Calculated properties

1. diamond-cubic Ge, complex formed by a vacancy and substitutional gallium (Vac_Ge–Ga_Ge), defect charge -3, lattice constants taken from experiment: DFT-r2SCAN (remark: such values missed their lab check; one k-point can split like atoms by about 0.3 eV) Ge 2p BE(defective) − BE(pristine), initial state only, 2-atom mean for the higher-valued of 2 kinds of site at 4.9 Å from the defect centre -0.59 eV, initial-state chemical shift of the Ge 2p binding energy with respect to the defect-free host, averaged over 3 atoms located 5.0 Å from the center of the defect -0.35 eV